AgScS2(111) slab [C2] by r2SCAN meta-GGA (remark: may be polar) => surface energy σ 0.50 J m⁻²
NaSrAs(101) slab [P4/nmm] by r2SCAN meta-GGA => surface energy σ 0.62 J m⁻²
Ba4Mn2TaSbO11F(011) slab [Cmc21] by r2SCAN meta-GGA (remark: may be polar) => surface energy σ 1.03 J m⁻²
calcium carbonate(10-12) slab [P63/mmc] by r2SCAN meta-GGA => surface energy σ 0.58 J m⁻² [experiment: CaCO3 (R-3c): surface energy 0.23 J/m² (experimental)]
calcium nitride fluoride(10-14) slab [R-3m] by r2SCAN meta-GGA => surface energy σ 0.71 J m⁻²
WReC2(10-10) slab [P63/mmc] by r2SCAN meta-GGA => surface energy σ 3.17 J m⁻²
LiAgF4(100) slab [C2/m] by r2SCAN meta-GGA => surface energy σ 0.26 J m⁻²
AlB2-type manganese diboride(10-11) slab by r2SCAN meta-GGA => surface energy σ 1.74 J m⁻²
BiGaO3(11-2) slab [Cm] by r2SCAN meta-GGA => surface energy σ 0.86 J m⁻²
Ge4TeSe3 [R3m], (11-20) surface by r²SCAN+rVV10 => surface energy σ 0.41 J m⁻²
Sr2AgCdSnBi(10-12) slab [P3m1] by r²SCAN+rVV10 => surface energy σ 0.79 J m⁻²
AgFe2OF5(001) slab [Pmma] by r²SCAN+U => surface energy σ 0.63 J m⁻²
CaCo3O6(312) slab [Cmcm] by r2SCAN meta-GGA => surface energy σ 1.40 J m⁻²
Rb2Se2O7(1-11) slab [P1] by r2SCAN meta-GGA => surface energy σ 0.16 J m⁻²
CuAuGa2Al2(01-18) slab [R-3m] by r2SCAN meta-GGA => surface energy σ 1.11 J m⁻²
VMn4H5 [I4/m], (310) surface by r2SCAN meta-GGA => surface energy σ 1.19 J m⁻²